compound	system	functional	remark	thermodynamically stable charge state for all Fermi levels in the gap of amorphous In3GaZn2O8 [e]
In_i near the a-HfO2/a-In3GaZn2O8 interface	5.3 Å into the amorphous HfO2 from interface 1, bonded to 6 O at charge +3, bonded to 1 Hf + 4 O at charge +1	r2SCAN	one site in one model; shallow levels aren't counted; includes a wider rearrangement of the stack; the defect moves or rebonds away from this site; its depth differs with its charge	3
Al on In's site near the interface of amorphous Al2O3 on amorphous In3GaZn2O8	2.3 Å into the amorphous In3GaZn2O8 from interface 1, at a site bonded to 5 O	TASK	one site in one model; shallow levels aren't counted	0.00